Calculated properties

Formula	Symmetry	Case	Theory	Cleaving energy [J m-2]
CaGe2As2	R-3m	sheet, 1 layer	rVV10	0.75
InNbO3	R-3	sheet, 1 layer	rVV10	0.35
InRhF6	#12	sheet, layer count 1	r2SCAN+D3(BJ)	0.29
ScI3	#148	sheet, number of layers: 4	r2SCAN+D3(BJ)	0.21
Sb2SSe2	#166	sheet, layer count 1	HSE06+D3	0.24
TiSn4Se10	#12	sheet, number of layers: 2	HSE06+D3	0.23
VPtS4	#12	sheet, layer count 1	r2SCAN+D3(BJ)	0.46
NiO2	P63mc	sheet, 1 layer	rVV10	0.43
AgGaP2Se6	#163	sheet, layer count 1	HSE06+D3	0.22
ordered In0.75Ga0.25Te0.125Se0.875	#8	sheet, number of layers: 2	r2SCAN+D3(BJ)	0.27
InGeTe3	#162	sheet, number of layers: 2	rVV10	0.40
PtPd2Te3Se3	#146	sheet, number of layers: 2	r2SCAN+D3(BJ)	0.74
CaFAt	#129	sheet, number of layers: 2	r2SCAN+D4	0.18
β-H2CoO2	-	sheet, layer count 1	r2SCAN+rVV10	0.69
InSiTe3	#162	sheet, number of layers: 2	PET-OMat-S+D3(BJ) (machine-learned potential)	0.33
NiTe	R3m	sheet, 3 layers	rVV10	0.63
TiMo2S5Se	#8	sheet, number of layers: 2	rVV10	0.50
GeSbTe3	#148	sheet, layer count 1	PET-OMat-S+D3(BJ) (machine-learned potential)	0.36
Hf3PtSe8	#12	sheet, number of layers: 2	PET-OMAD-S+D3(BJ) (machine-learned potential)	0.72
Zr2TaSe5Te	Cm	sheet, 1 layer	rVV10	0.42
B7N4P3	#8	sheet, layer count 1	r2SCAN+D3(BJ)	0.35
VTe2H	R3m	sheet, 1 layer	r2SCAN+D3(BJ)	0.45
RhSbS3	#11	sheet, number of layers: 3	rVV10	0.39
HfZrVS6	#149	sheet, layer count 1	r2SCAN+D3(BJ)	0.35